Formula; Case; Theory; Remark; Highest harmonic wavenumber of the defect's atoms, with the host held [cm-1]; Bader charge of that Cl [e]
Cl interstitial in low-density amorphous InGaZnO4 (4.75 g/cm³); charge -1, as a chloride ion, with Cl bonded to Zn at 2.39 Å, In at 2.54 Å; r²SCAN; a learned potential made the glass; 218; -0.65